DFT results

The reaction Ru(tmm)(CO)3 → Ru(tmm)(CO)2* + CO (Ru(tmm)(CO)3 = tricarbonyl(trimethylenemethane)ruthenium) at a full inhibitor layer of aniline (bound by aniline → aniline*; 3.3 per nm²) on F-terminated amorphous HfO2 (6.7 F nm⁻²) (1.19 nm² cell, gas at 10 Pa) was studied in transition-state theory on ωB97M-V//r²SCAN+rVV10 (remark: not checked against measurements; from a constrained structure, not a true saddle; one patch of a glass that a learned potential made; the slab has a lower form; with estimated vibrations), where its Arrhenius activation energy of the reaction from the adsorbed state (250 °C) equals 2.31 eV, its log10 of the rate constant of the reaction from the adsorbed state in s⁻¹ (250 °C) equals -9.5, its log10 of the reverse rate constant in s⁻¹ (250 °C) equals 6.2 and its log10 of the reaction probability per collision (250 °C) equals -21.6. Within optB88-vdW//r²SCAN+rVV10, the reaction [C2H5S2]* + Ru(EtCp)2 → EtCp* + [C2H5S2]Ru(EtCp)* (Ru(EtCp)2 = bis(ethylcyclopentadienyl)ruthenium) at a full inhibitor layer of 1,2-ethanedithiol (bound by ethanedithiol → C2H5S2* + ½ H2; 3.4 per nm²), less one molecule per cell, on bare TiN(100) surface (1.78 nm² cell) (remark: not checked against measurements; an unconfirmed saddle; other bonds change too; the reference layer relaxed to a lower form) is found to have a transition-state energy (relative to the separated reactants) of 0.84 eV and an activation barrier (from the adsorbed state) of 2.23 eV.